Calculated properties

crystal  system  theory  remark  non-dissociative adsorption energy (negative if bound) [eV]
amorphous SiO2 with 4.1 OH per nm²  methoxo(methyl)bis(methylcyclopentadienyl)hafnium adsorbed on a full inhibitor layer of (dimethylamino)trimethylsilane (bound by SiMe3(NMe2) + H* → SiC3H9* + C2H7N; 2.8 per nm²), 1.45 nm² cell  rev-vdW-DF2//r²SCAN+rVV10  not checked against measurements; one patch of a glass that a learned potential made; the slab has a lower form  -0.62